Calculated properties

| Formula | Space group | Case | Functional | Result |
|---|---|---|---|---|
| TeAs<sub>2</sub> | No. 164 | at 1 GPa | MN12-SX | calculated band gap E<sub>g</sub> 0.00 eV |
| IrCoPb<sub>2</sub> | No. 123 | - | DFT-r2SCAN | calculated band gap E<sub>g</sub> 0.00 eV |
| Sc2PtAl4Pb2 | I4/mmm | on the lattice of Sc2PtAl4Ge2 | DFT (LDA) | density of states within about 0.2 eV of the Fermi energy 0.324 states/eV per atom |
| CsIn<sub>3</sub> | No. 119 | uniaxial strain ∥ [001]: -1.5% | DFT (LDA) | density of states within about 0.4 eV of the Fermi energy 0.174 states/eV per atom |
| Zr<sub>2</sub>WRu<sub>3</sub>Si<sub>3</sub> | No. 38 | - | DFT-r2SCAN | mean atomic volume 15.2 Å³ per atom |
| K2Ba2SbBi | P4mm | - | DFT-PBEsol | mean atomic volume 48.4 Å³ per atom |
| Zn<sub>2</sub>In<sub>2</sub>GaGe | No. 1 | - | DFT-r2SCAN | formation energy per atom 0.11 eV/atom |
| Hf<sub>4</sub>ZrS<sub>9</sub>Te | No. 156 | (0001) plane strained biaxially by +0.5% | rev-vdW-DF2 | mean atomic volume 23.1 Å³ per atom |
| L21 TiCu<sub>2</sub>Al | - | - | DFT-r2SCAN | density of states within about 0.2 eV of the Fermi energy 0.397 states/eV per atom; average Fermi velocity 5.332 10⁵ m/s |
| CGeSi3 | C2/m | - | DFT-PBEsol | density of states within about 0.2 eV of the Fermi energy 0.117 states/eV per atom |
| SnSi<sub>3</sub>O<sub>8</sub> | No. 5 | (001) plane strained biaxially by +3% | DFT-r2SCAN | average of the two in-plane principal stresses (tension taken as positive) 0.942 GPa |
| CoPd<sub>2</sub>IrGe<sub>8</sub> | No. 5 | - | DFT (LDA) | density of states within about 0.4 eV of the Fermi energy 0.309 states/eV per atom |